- TaScMg₂O₆ (space group R3), +1.5% biaxial strain in the (0001) plane: HSE06+BSE binding energy of the lowest direct exciton 1.095 eV, energy of the lowest bright exciton 5.110 eV, refractive index at 589 nm with excitons 2.126